Calculated properties

CuBC₄N₄ (P4̄3m), point defect Br_Cu, 1/4 substitution; r2SCAN; mean distance from the doped site to its 4 nearest neighbours: 2.541 Å; change in volume per atom: 5.586 %